Simulation summary

crystal & system & functional & remark & result \\
\hline
gaseous HfF(OH)2 & name: fluorodihydroxohafnium & ωB97M-V//ωB97X-D3(BJ) & - & ΔE$_{relax}$ (cation, neutral geometry → cation geometry) -0.28 eV; E(anion//anion) − E(anion//neutral) -0.11 eV \\
gaseous BF3 & name: boron trifluoride & ωB97M-V//ωB97X-D3(BJ) & - & ΔE$_{relax}$ (cation, neutral geometry → cation geometry) -0.26 eV \\
gaseous Pt(MeCp)Me2 & name: dimethyl(methylcyclopentadienyl)platinum & ωB97M-V//ωB97X-D3(BJ) & - & ΔE$_{relax}$ (cation, neutral geometry → cation geometry) -0.31 eV; E(anion//anion) − E(anion//neutral) -0.32 eV \\
gaseous Co(CO)2(NO) & name: dicarbonyl(nitrosyl)cobalt & ωB97M-V//ωB97X-D3(BJ) & spin-contaminated; not a one-electron transition, so may not be a spectrum's first strong band & ΔE$_{relax}$ (cation, neutral geometry → cation geometry) -0.57 eV \\
gaseous SiH(OMe) & name: hydrido(methoxo)silicon & ωB97M-V//ωB97X-D3(BJ) & - & ΔE$_{relax}$ (cation, neutral geometry → cation geometry) -0.54 eV; E(anion//anion) − E(anion//neutral) -0.13 eV \\
gaseous Ni(NMe2)2 & name: bis(dimethylamido)nickel & ωB97M-V//ωB97X-D3(BJ) & a ground state's spin is unsure; spin-contaminated & ΔE$_{relax}$ (cation, neutral geometry → cation geometry) -0.07 eV \\
gaseous AlH3(OMe2) & name: (dimethyl ether)trihydridoaluminium & ωB97M-V//ωB97X-D3(BJ) & - & ΔE$_{relax}$ (cation, neutral geometry → cation geometry) -1.17 eV \\
gaseous ZrCl3(SMe) & name: trichloro(methanethiolato)zirconium & ωB97M-V//ωB97X-D3(BJ) & - & ΔE$_{relax}$ (cation, neutral geometry → cation geometry) -0.57 eV; E(anion//anion) − E(anion//neutral) -0.52 eV \\
gaseous GaH3(NHMe2) & name: (dimethylamine)trihydridogallium & ωB97M-V//ωB97X-D3(BJ) & - & ΔE for relaxation of the cation from the neutral geometry to a weakly bound fragment complex -1.84 eV \\
gaseous GaH(OiPr) & name: hydrido(isopropoxo)gallium & ωB97M-V//ωB97X-D3(BJ) & - & ΔE$_{relax}$ (cation, neutral geometry → cation geometry) -1.10 eV; E(anion//anion) − E(anion//neutral) -0.56 eV \\
gaseous InCl2(OCH2CF3) & name: dichloro(2,2,2-trifluoroethoxo)indium & ωB97M-V//ωB97X-D3(BJ) & - & ΔE$_{relax}$ (cation, neutral geometry → cation geometry) -0.93 eV; E(anion//anion) − E(anion//neutral) -1.62 eV \\
gaseous BrNO & name: nitrosyl bromide & ωB97M-V//ωB97X-D3(BJ) & - & ΔE$_{relax}$ (cation, neutral geometry → cation geometry) -0.62 eV; E⁻(R$_{anion}$) − E⁻(R$_{neutral}$) for an anion made of weakly interacting fragments -0.92 eV \\